trigonal AgIn in P3m1, (11$\bar{2}$0)-oriented surface, 4.7 Å slab / rSCAN / computed energy band gap 0.0 eV
trigonal Mg$_{6}$SeTe$_{5}$ in P$\bar{3}$m1, (10$\bar{1}$0)-oriented surface, 3.6 Å slab / PBEsol / computed energy band gap 0.4 eV